Calculated properties

PBEsol at r²SCAN's lattice predicts that a vacancy–oxygen defect pair (Vac_{Ga}–O_{As}) in zincblende gallium arsenide (charge 0, C3v symmetry, local vibrational mode: the only one, 2-fold degenerate) (remark: another spin is lower in r2SCAN) has a harmonic wavenumber for a supercell of 64 lattice sites with single-k-point sampling of 404 cm^-1.

r²SCAN+rVV10//rev-vdW-DF2 gives Si2H6/Mo3Si(110) (Si termination, N(CH3)2 precoverage 3.7 nm⁻²) (1.35 nm² of surface per periodic cell) (remark: the same calculation in rev-vdW-DF2 missed its lab check on clean surfaces; the layer rearranges into a higher form than its reference, and a lower one may exist; an adsorbate has partly split; an adsorbed state may be short-lived; the search may have missed a lower arrangement of the layer) an adsorption energy (negative values indicate binding) of -1.71 eV and a change in adsorption energy relative to the clean surface (positive = weaker binding) of 0.16 eV.

r²SCAN+rVV10 with HSE06 band edges + a hydrogenic model with r²SCAN's band mass predicts that Gd incorporated on the Ge sublattice in α-GeSe (Pnma, orthorhombic) (Δμ_Gd = 0 eV, Δμ_Ge = 0 eV, relative to the elemental phases) (remark: not converged with the cell's size; the guest's 4f shell is frozen; not checked against measurements) has a formation energy at the VBM for charge state 0 of -3.14 eV.

r²SCAN ΔSCF on r²SCAN+rVV10 geometries gives a C atom (bonded to N and 3 C) of intact adsorbed tBuNH2 on bare Ir(111) (coverage 0.98 per nm²) (remark: not checked against measurements) a core-level C 1s binding-energy shift (relative to C bonded to N and 3 C in gaseous tBuNH2, after adding the adsorbate-free surface's work function) of 0.19 eV, an initial-state part of the C 1s shift (relative to C bonded to N and 3 C in gaseous tBuNH2, after adding the adsorbate-free surface's work function) of 2.19 eV and a final-state (screening) part of the C 1s shift (relative to C bonded to N and 3 C in gaseous tBuNH2, after adding the adsorbate-free surface's work function) of -2.00 eV.

r²SCAN ΔSCF gives an iridium-for-zirconium substitution (Ir_{Zr}) in baddeleyite (zirconia) (charge -3, atom: O with 1 Ir at 2.07 Å and 3 Zr at 2.11 to 2.25 Å, 2.1 Å from the defect) (remark: such values missed their lab check) an O 1s core-level shift relative to the same site in the perfect crystal of -0.53 eV, an O 1s XPS chemical shift vs. the mean of all oxygen sites in the defect-free crystal of -0.31 eV, an initial-state O 1s binding-energy shift with respect to the corresponding site in the pristine crystal of -0.42 eV and a final-state term of the O 1s CLS (referenced to the equivalent site in the defect-free bulk) of -0.11 eV.

RPBE ΔSCF on r²SCAN+rVV10 geometries predicts that a C atom (in C4H10AlO; bonded to H, O and 2 C) of the adsorbed product of the step AlMe2(OiPr) → AlMe(OiPr)* + Me* on uncovered (111) face of copper (at a coverage of 1.14/nm²) (remark: its lab check passed, but had no case like this; the product may have lower forms) has a C 1s binding energy (referenced to the Fermi level, calibrated to one measured line) of 286.35 eV.

RPBE on rescaled r²SCAN geometries predicts that cleavage through a sheet of Se on Ru sites in the (0001) plane of Ru (P63/mmc) (3.95 Se per nm² or 1 per 4 primitive cells of the plane, neutral cell, cut between atomic planes 2.13 Å apart) (remark: not checked against measurements) has a Griffith work of fracture after relaxation (both fracture surfaces together) of 3.19 J/m2.

transition-state theory on rev-vdW-DF2//r²SCAN+rVV10 gives the reaction O-TiBr3* + H2O → O-TiBr2(OH)* + HBr (co-reactant's ligand exchange; following O-H* + TiBr4 → O-TiBr3* + HBr; the grafted Ti is bonded to one O of the surface) on hydroxylated α-cristobalite SiO2(101) (single silanols, 4.9 OH/nm²) (calculated in a cell of 1.63 square nanometers) (remark: r2SCAN+rVV10 missed its lab check on barriers; the products lie above the transition state) a base-10 logarithm of the forward reaction rate (s⁻¹ per vacant site) for the gaseous reactant at 1 Torr and 100 °C of 2.8, a base-10 logarithm of the forward reaction rate (s⁻¹ per vacant site) for the gaseous reactant at 1 Torr and 200 °C of 2.2, a base-10 logarithm of the forward reaction rate (s⁻¹ per vacant site) for the gaseous reactant at 1 Torr and 300 °C of 1.9, a base-10 logarithm of the forward reaction rate (s⁻¹ per vacant site) for the gaseous reactant at 1 Torr and 400 °C of 1.7, a log10(kf/s⁻¹) at 100 °C starting from the adsorbed pre-reaction complex of 3.3 and a log10(kf/s⁻¹) at 200 °C starting from the adsorbed pre-reaction complex of 5.1.

rev-vdW-DF2 predicts that H2O on Mo(110) with 1.7 preadsorbed C6H6 per nm² (1.75 nm² of surface per periodic cell) has a sum of net atomic Bader charges over the adsorbate of -0.08 e, a change in work function due to adsorption of -0.02 eV and a maximum harmonic vibrational wavenumber of the adsorbate of 3432 cm^-1.

RPBE//rev-vdW-DF2 predicts that the surface reaction Hf(NH)Br4* + H* ⟶ Hf(NH)Br3* + HBr* on the Hf/N-terminated HfN(100) slab (remark: a much lower path may exist; the path's real top is probably higher; only an estimate, as no saddle converged; a reactant or product has no intact minimum) has an activation energy Ea (reference: reactants adsorbed separately) of 2.38 eV.

HSE06 ΔSCF on r²SCAN+rVV10 geometries gives a Cl atom (bonded to Nb; Cl-Nb 2.32 Å; one of 3 alike) of intact adsorbed NbCl5 on a-HfO2 functionalized with OH at 6.7 groups/nm² (at a coverage of 0.84/nm²) (remark: not checked against measurements; one small patch, and a learned potential made the glass; a bond of the surface opens) a Cl 2p3/2 BE shift from the 5-atom average of Cl bonded to Nb in gas-phase NbCl5 of -3.05 eV.

ωB97M-V//ωB97X-D3(BJ) predicts that the gas-phase proton-transfer reaction Ga(CH3)2Cl + HCl → Ga(CH3)Cl2 + CH4 (remark: this method missed its lab check on activation energies) has a H(TS) − H(separated reactants) at 298 K on the singlet (S = 0) surface of 40.6 kJ mol⁻¹.

PBEsol predicts that the band of the C-H stretch of CH2 bonded to C and N (the higher in wavenumber of 2 such; one mode per cell) at the reacting site after the step Ge-H* + Hf(NEtMe)4 → Ge-NEtMe* + HfH(NEtMe)3 on H-terminated Ge(100)-(2×1) (one H per dimer atom) (cell covering 1.3 square nanometres) (remark: the product may have lower forms) has a harm. freq. of 2912 cm^-1.

r²SCAN+rVV10 predicts that ruthenocene adsorbed on clean TaC(100) (adsorbed without dissociation, 0.78/nm²) (remark: partly dissociated, with a bond stretched by over 18%) has a largest C-H bond length change upon adsorption of 0.067 Å.

binary-encounter-Bethe (BEB) theory on G0W0 levels//ωB97X-D3(BJ) predicts that gaseous B(CH2SiMe3)Cl2 (name: dichloro(trimethylsilylmethyl)borane) (remark: not checked against measurements) has a total ionization cross section at an incident electron energy of 100 eV of 23.3 Å², a total ionization cross section at an incident electron energy of 200 eV of 18.0 Å², a total ionization cross section at an incident electron energy of 500 eV of 10.3 Å² and a total ionization cross section at an incident electron energy of 1000 eV of 6.17 Å².

HSE06 predicts that B on In's site next to interstitial H in zinc-blende InP (F-43m) (charge 0, spin 1/2, about C3v symmetry, nucleus: In with 4 P at 2.55 to 2.58 Å, 6.67 Å from the atom with the most spin, mean of 3 alike) (remark: this charge is never the stable one; the isotropic part lacks core polarization) has an A(¹¹⁵In) principal value (smallest in magnitude) of 60.4 MHz, a ¹¹⁵In A-tensor principal component (middle in magnitude) of 61.3 MHz and a largest-magnitude principal component of the indium-115 hyperfine interaction of 71.9 MHz.

r²SCAN on r²SCAN+rVV10 geometries predicts that a surface W atom (bonded to 10 W, and to F of the adsorbate; level with the adsorbate-free surface's top heavy atom; one of 3 alike) beside intact adsorbed hexafluorobutadiene on bare W(110) (coverage 0.88 per nm²) (remark: at best metastable, as a reacted form is lower) has a Bader charge on W in the ground state of 0.23 e and a Bader charge of W with the core hole (hole charge included) of -0.33 e.

binary-encounter-Bethe (BEB) theory on G0W0 levels//ωB97X-D3(BJ) gives gaseous CaBr (name: calcium monobromide) (remark: this method missed its lab check) a σ_max (total electron-impact ionization) of 9.83 Å².

r²SCAN+rVV10 predicts that P21/c monoclinic ZrO2 in which Se occupies 3.12% of the anion sites (Zr32O62Se2 supercell, cell shape and volume relaxed to zero stress) has an effective number of nearest neighbors of Zr of 6.6, an average bond length of Zr of 2.153 Å, an effective number of nearest neighbors of O of 3.4, an average bond length of O of 2.150 Å, an effective number of nearest neighbors of Se of 3.6 and an average bond length of Se of 2.599 Å.

RPBE ΔSCF on r²SCAN+rVV10 geometries predicts that an F atom (bonded to 3 Ta of the surface; one of 2 alike) of reacted MoF6 (split into F4Mo (on Ta) and 2 × F (on Ta)) on bare θ-TaN(0001), ending in Ta (at a coverage of 1.12/nm²) (remark: not checked against measurements; the surface is metastable, as it has a lower form; other products may be lower) has a F 1s binding energy shift relative to F bonded to Mo in gas-phase MoF6 (work function of the adsorbate-free surface added) of -2.19 eV.

r²SCAN + Landauer transport gives Sn at the [1-10]-tilt Σ11 (113) symmetric grain boundary in fcc Rh (dopant on Rh site, 2.78 dopant atoms/nm²) (remark: this method missed its lab check on pure metals' clean boundaries; may not be converged) a change in specific resistance relative to the clean grain boundary of 0.202 fΩ m², a specific resistance (resistance × area) of 0.396 fΩ m², a R̄ of 48.3 % and a Landauer G/A of 1.221 ×10¹⁵ S/m².

r²SCAN+rVV10 predicts that the band of the bend of GeH bonded to three Si (4 modes per cell) at the reacting site before the step H* + H* → H2(g) (at two top atoms that face each other across a trough (Ge-H and Ge-H)) on hydrogen-terminated Si(110) surface (cell covering 1.3 square nanometres) (remark: not checked against measurements) has an infrared band strength per cell for out-of-plane polarisation of 1.9 km/mol.

r²SCAN gives an O atom (bonded to 2 In and 1 Ga; 2.90 Å from the defect) at an O vacancy (charge 0; the missing O was bonded to 2 In and 1 Ga; nearest metals Ga at 1.5 Å, In at 1.6 Å, In at 2.3 Å, In at 3.2 Å and In at 3.5 Å) in amorphous In-Ga-Zn-O (In:Ga:Zn = 10:1:1) (remark: not checked against measurements; a learned potential made the glass; with the core hole its sign may differ) an O 1s binding energy shift without final-state effects, relative to the O average in the defect-free film of 0.10 eV and a defect-induced initial-state shift in the O 1s binding energy of the same atom of 0.05 eV.

r²SCAN-D4/SMD//B3LYP-D4 gives the aqueous cleavage of the Si-C bond of Si(CH3)(OH)2-CH3 (a cluster model of a low-k organosilicate) by acid hydrolysis with H3O⁺ (3 further explicit waters, etchant at 1 mol/L, dissociative path) (remark: this method missed its lab check; probably too high, as the hydronium must stay beside the bond) a maximum Gibbs energy rise from the reactants or any minimum to a later transition state at 25 °C of 144.8 kJ mol⁻¹ and a log10 of the per-bond transition state theory rate in s⁻¹ at 25 °C in 1 M etchant of -12.6.

r²SCAN gives an O atom (bonded to 2 Ga and 1 Zn; 3.06 Å from the defect) at an O vacancy holding one H (charge +1; as H on metal; the missing O was bonded to 2 Ga and 1 Zn; nearest metals Ga at 1.8 Å, Zn at 2.1 Å, Ga at 2.8 Å, Zn at 2.9 Å and Ga at 3.2 Å) in gallium zinc oxide (amorphous, 1 Ga per 1 Zn) (remark: not checked against measurements; a learned potential made the glass; without the cell's charged background, about 0.2 eV higher per unit of positive charge; with the core hole its sign may differ) an O 1s binding energy shift without final-state effects, relative to the O average in the defect-free film of 0.18 eV and a defect-induced initial-state shift in the O 1s binding energy of the same atom of 0.17 eV.

rev-vdW-DF2 gives an adatom of Ti on free-standing monolayer WSe2 (2H) under 2% biaxial tension (remark: such values missed their lab check) a (2+/1+) CTL above the VBM of -0.26 eV, a (2+/1+) CTL below the CBM of 1.63 eV, a charge-state transition energy E(+2/+1) on the absolute vacuum scale of -5.67 eV, a (1+/0) CTL above the VBM of -0.53 eV, a (1+/0) CTL below the CBM of 1.89 eV and a charge-state transition energy E(+1/0) on the absolute vacuum scale of -5.93 eV.

a collision-limit estimate on ωB97M(2)//PBE0-D3(BJ) gives the gas-phase reaction Cr(CO)5(NH3) → Cr(CO)4(NH3) + CO (remark: not checked against measurements) a log10 of the upper-bound first-order rate constant (s⁻¹) in the high-pressure limit at 200 °C of 1.3, a log10 of the upper-bound first-order rate constant (s⁻¹) in the high-pressure limit at 300 °C of 4.3 and a log10 of the upper-bound first-order rate constant (s⁻¹) in the high-pressure limit at 400 °C of 6.4.

HSE06 gives a palladium-for-aluminum substitution (Pd_{Al}) in α-alumina (R-3c) (charge -1, spin 1, about C3 symmetry, nucleus: O with 3 Al at 1.81 to 1.95 Å and 1 Pd at 2.18 Å, 2.18 Å from the atom with the most spin, mean of 6 alike) an isotropic hyperfine parameter a for ¹⁷O of -32.0 MHz, a ¹⁷O dipolar hyperfine coupling T (A∥ = a_iso + 2T) of -9.04 MHz, an electric quadrupole interaction constant eQV_zz/h of O-17 of 2.20 MHz, an EFG asymmetry parameter η of 0.52, a net spin within the atom's Voronoi cell of 0.096 electrons and a PAW-sphere s spin population of the atom of 0.008 electrons.

a collision-limit estimate on r²SCAN-D4//PBE0-D3(BJ) gives the gas-phase reaction InMe2(SiCl3) → InMe2 + SiCl3 (remark: not checked against measurements) a log10 of the upper-bound first-order rate constant (s⁻¹) in the high-pressure limit at 200 °C of -8.4, a log10 of the upper-bound first-order rate constant (s⁻¹) in the high-pressure limit at 300 °C of -3.6 and a log10 of the upper-bound first-order rate constant (s⁻¹) in the high-pressure limit at 400 °C of -0.2.

PBEsol ΔSCF on HSE06 geometries predicts that a Ge atom (bonded to 3 Si at 2.39 to 2.47 Å; 2.0 Å from the defect's centre; 6.6 Å into the Si0.75Ge0.25 from the interface) at a Ge vacancy (charge -1; spin moment 1 μB; 7.7 Å into the Si0.75Ge0.25 from the interface) in a stack of SiO2/Si0.75Ge0.25(001) strained to Si (remark: atoms' shifts narrowly missed their lab check; one small model of the interface; the alloy is an ordered stand-in) has a ΔEB^initial(Ge 2p) vs. the same atom without the defect of -0.54 eV and a final-state relaxation contribution to the Ge 2p BE shift vs. the same atom with no defect of -0.17 eV.

r²SCAN gives the 15 O atoms (those within 4 Å of the defect) at an O vacancy holding one H (charge -1; as H on metal; the missing O was bonded to 2 In and 2 Zn; nearest metals Zn at 1.5 Å, In at 1.7 Å, Zn at 2.1 Å, In at 2.5 Å and In at 3.5 Å) in amorphous In-Ga-Zn-O (In:Ga:Zn = 2:1:3) (remark: not checked against measurements; a learned potential made the glass; it may ionize in a larger cell; metals trap two of the electrons, and in HSE06 such forms are almost never as stable as charge +1; without the cell's charged background, about 0.2 eV higher per unit of positive charge) an average initial-state O 1s core-level binding energy shift relative to the same atoms in the defect-free structure of -0.11 eV.

r²SCAN predicts that a manganese interstitial (Mn_{i}) in argutite (germanium dioxide) (remark: this charge state isn't settled) has a d_min(Mn–O), q = +2 of 1.90 Å.